compound & symmetry & system & functional & remark & result \\
\hline
Ca4F2O7Si2 & #14 & point defect V_{O}, 4e (0.3, 0.54, 0.84), under optimal growth conditions for forming this defect & r2SCAN with HSE06 band edges & further charges may be stable & formation energy with Fermi level at valence band top (charge +1) -2.22 eV; formation energy with Fermi level at valence band top (charge 0) 1.06 eV \\
celsian-type Al2BaGe2O8 & - & point defect H_{i} & r2SCAN with HSE06 band edges & - & transition level above valence band (+1/-1) 4.26 eV; transition level below conduction band (+1/-1) 1.67 eV \\
CaCu3Mn3TiO12 & #204 & randomly mixed alloy & r2SCAN+U & - & mean nearest neighbour distances (Mn–O) 1.91 Å; mean nearest neighbour distances (Ti–O) 1.95 Å \\
HLiO4S & #14 & (010) surface plane, terminated by Li (out of LiO) over O (out of LiO) and O, from the bulk band edges & HSE06 & - & ionization potential 8.82 eV \\
quartz (O2Si) & #154 & H_{i}–V_{O} & PBE0 & - & metastable transition level above valence band (+1/0) 5.58 eV; metastable transition level above valence band (0/-1) 5.59 eV \\
Ba2CaSnS4 & P2/m & (10-1) surface, ending in BaCaS2 over S, from the bulk band edges & HSE06 & - & ionization potential 3.76 eV \\
ferroelectric orthorhombic HfO2 & - & Si_{Hf}–La_{Hf} & HSE06 & the host may rearrange around La_Hf–Si_Hf(+1) & transition level above valence band (+1/0) 0.60 eV; transition level below conduction band (+1/0) 5.49 eV \\
Sr2Bi2Ti2OF2 & I4/mmm & (101) surface, ending in Sr over F, Bi, Ti, Bi, F, Sr and TiO & r2SCAN & - & work function 2.78 eV \\
SrIrIn6 & Pmma & (001) surface, ending in half a plane of In over In & r2SCAN & - & outer atoms move out from slab middle (In) 0.07 Å \\
orthorhombic perovskite GaLaO3 & - & point defect O_{i}, Δμ at the growth limit of lowest defect ΔHf & r2SCAN with HSE06 band edges & further charges may be stable & formation energy with Fermi level at valence band top (charge 0) 3.09 eV; formation energy with Fermi level at valence band top (charge -1) 6.40 eV; formation energy with Fermi level at valence band top (charge -2) 9.16 eV \\
BiIO4 & #29 & point defect O_{i}, atomic chemical potentials pinned by the products of host decomposition & r2SCAN+rVV10 with HSE06 band edges & - & formation energy with Fermi level in mid gap 1.56 eV \\
ε-OTi & - & (10-11) surface plane, terminated by O over Ti & r2SCAN & - & tensile surface stress averaged over directions 2.3 N/m \\